BEEF-vdW on rev-vdW-DF2 geometries gives an ordered monolayer of the sulfonic acid C10H5F17O3S (R-SO3H → RSO3* + ½ H2, R = 1H,1H,2H,2H-perfluorodecyl) on unmodified platinum (111) (3 molecules per nm², 1 per cell) (remark: this kind of calculation missed its lab check; such changes were mostly too negative) a Φ_coated − Φ_uncoated of -0.02 eV.